DFT results

compound & space group & functional & remark & result & expt. \\
\hline
orthorhombic Ca$_2$Zn$_5$Ge$_3$ & Ibam, orthorhombic & r2SCAN+rVV10 & - & net magnetic moment 0.00 μB per atom & - \\
CdZnSi2As4 & I-4 & r2SCAN+rVV10 & - & net magnetic moment 0.00 μB per atom & - \\
cubic Sc$_{31}$TiAg$_{32}$ & Im-3m, cubic & r2SCAN & the magnetic order is undecided & net magnetic moment 0.04 μB per atom & - \\
monoclinic InTeSe & P2$_1$/c, monoclinic & r2SCAN+rVV10 & - & bulk modulus 21 GPa & - \\
orthorhombic tantalum iridium telluride & Pmn2$_1$, orthorhombic & r2SCAN+rVV10 & - & computed band gap 0.00 eV & - \\
tetragonal KAgSn$_3$ (105) & I4mm, tetragonal & r2SCAN+rVV10 & - & surface energy 0.61 J/m² & - \\
α-calcium pentafluoroaluminate & - & r2SCAN+U, scaled to measurement & - & energy of Mn²⁺'s emission from r2SCAN+U 2.37 eV & - \\
α-titanium (11-22) & P6$_3$/mmc, hexagonal & r2SCAN+rVV10 & - & surface energy 2.48 J/m² & Ti (P63/mmc): mean surface energy = 1.7 J/m² \\